DFT results

[PBEsol] BaHfNi4Al6 (P6/mmm), +2.4% biaxial strain in the (0001) plane: strain perpendicular to the (0001) plane = -1.973 %
[PBE] GeSb₂Te₄, ultrathin sheet, +0.75% biaxial strain in its plane: computed VBM–CBM gap = 0.25 eV
[PBE] Ca4CSeI2 (C2/m): V/N = 28.0 Å^3/atom
[PBE] Al₂PAs (Cm) (remark: doubtful): electron effective mass m* = 0.33 m_e
[r2SCAN] Mg₁₀TlCd (C2): ⟨d_NN⟩ (Cd site, 12-fold coordination) = 3.138 Å
[PET-OMAD-S (machine-learned potential)] TiSiC₂ (R3m), +1.6% uniaxial strain along [0001], other dimensions held: lowest ω_opt(Γ) (< 0 if imaginary) = 162.0 1/cm
[PBE] InGaP₂ (R-3m): average DOS within approximately ±0.2 eV of the Fermi level = 0.559 states/eV per atom
[MS2] NbTaO4 (Cmmm), at 2 GPa: computed VBM–CBM gap = 0.00 eV